1. amorphous indium gallium zinc oxide with an atomic ratio of In:Ga:Zn = 1:3:2, O atom (bonded to 2 In and 1 Ga at 1.87 to 2.22 Å), melt-quench model no. 4, without defects: r²SCAN with semicore states (remark: such values missed their lab check; a learned potential made the glass) quadrupole coupling C_Q of ¹⁷O 5.66 MHz
2. Na2Si2O5 in non-crystalline form, reaction Na-O + H2O → Na-OH + H-O of one molecule with one Na-O bond, average of 3 typical bonds: PBE0-D3(BJ) on r²SCAN+rVV10 geometries (remark: the same calculation in r2SCAN+rVV10 missed its lab check on reaction energies; a learned potential made the glass; the search is unsure in glasses with a metal; many such bonds gave no path; at some sites the attacked bond doesn't fully break) reaction energy (from the free gas and the empty glass, negative if favourable) 0.37 eV
3. the gas-phase dissociative electron attachment e⁻ + HfCl3(NiPr2) → HfCl3 + NiPr2⁻: B2GP-PLYP-D3(BJ)//ωB97X-D3(BJ) (remark: not checked against measurements) thermochemical threshold energy at 0 K 3.75 eV
4. a shorted capacitor of polar (Pca21) Hf0.5Zr0.5O2 (111) between Al(111) electrodes, 6 cation planes thick, ordered alloy, fcc Al strained to fit the film, abrupt single-domain model, polarization counted from cubic fluorite: RPBE on r²SCAN+rVV10 geometries (remark: the same calculation in r2SCAN+rVV10 missed its lab check; includes any change in the interface's bonding) change in the electron barrier on polarization switching (pointing away from the electrode minus toward it) -0.08 eV
5. conversion of adsorbed MoF6 and adsorbed boron into adsorbed MoF5 and adsorbed BF on Mo(110): r²SCAN+rVV10//rev-vdW-DF2 (remark: this method puts whole depositions too far uphill; an adsorbed state has a lower form, perhaps behind a barrier) reaction energy (each species adsorbed separately) -2.12 eV
6. Al2O3, O PKA, corundum, CN = 4 (Al), 190 atoms, 0 K, one run with E_PKA = 32.6 eV, direction [1 -0.64 -0.36 -0.5], 54° off a PKA-to-ligand vector, impact parameter b = 0.7 Å to O 2.6 Å ahead: r²SCAN molecular dynamics potential energy over the perfect crystal's (at 2.84 fs) 2.37 eV, potential energy over the perfect crystal's (at 3.98 fs) 4.36 eV, potential energy over the perfect crystal's (at 5.75 fs) 7.91 eV, potential energy over the perfect crystal's (at 8.28 fs) 12.42 eV, potential energy over the perfect crystal's (at 12.66 fs) 14.99 eV, potential energy over the perfect crystal's (at 18.85 fs) 15.48 eV
7. otherwise H-covered 2×1 Si(001) under an in-plane strain of −1.5%, reaction Cl* + H* → HCl(g) (recombinative desorption) at neighbouring atoms of two dimers in one row (Si-Cl and Si-H), slab model with a 2.29 nm² lateral cell: RPBE//r²SCAN+rVV10 (remark: not checked against measurements) reaction energy (to the separated products) 2.76 eV
8. the reaction Si3H8* → SiH3SiH2SiH2* + H* on Si-terminated TiSi(210) (axes b < c < a): harmonic transition-state theory on optB88-vdW//rev-vdW-DF2 (remark: the same calculation in rev-vdW-DF2 missed its lab check on barriers; it probably has a faster way to split) log10 of the reaction probability per collision from the gas (300 °C) 0.0
9. quartz (SiO2) (space group No. 154), N_O-F_i associate, charge 0, atom: Si with 3 O at 1.61 Å and 1 N at 1.71 Å, 1.7 Å from the defect: r²SCAN Bader charge of Si (ground state) 3.20 e, change in the Bader charge of Si (from the perfect crystal) -0.03 e
10. oxygen vacancy near the HfO2/Si(001) interface, 2.7 Å into the amorphous HfO2 from interface 1, the upper (001) face of Si against HfO2, at a site bonded to 3 Hf, Fermi level at the VBM of Si, against O2 molecules: r²SCAN (remark: one site in one model; a nearby site is lower; a lower state of another sort isn't counted; not converged with the cell's size; a lower structure may be missing; not checked against measurements) formation energy (charge +2) 4.22 eV
11. 4H-SiC (space group P63mc), As on Si's site next to C on Si's site, 4H polytype, charge +1, C1 symmetry, local vibrational mode: the 3rd highest of 6 found about its light atoms, mostly of atoms other than the defect's C, in a phonon gap: RPBE at r²SCAN's lattice (remark: its lab check passed, but had no case like this; the defect has a further local mode, which wasn't calculated) harmonic wavenumber 700 cm-1
12. amorphous In-Ga-Zn oxide (In:Ga:Zn = 1:4:1), Ga atom (bonded to 4 O at 1.83 to 1.87 Å) (the 3rd highest in coupling of 4 such), defect-free, quenched sample 1: r²SCAN (remark: such values missed their lab check; a learned potential made the glass) quadrupole coupling C_Q of ⁷¹Ga -11.0 MHz, field-gradient asymmetry η 0.26